{"formula": "BaCdBiF", "sg": "No. 129", "xc": "GAM", "hole mass (harmonic mean over directions) [m_e]": 0.213}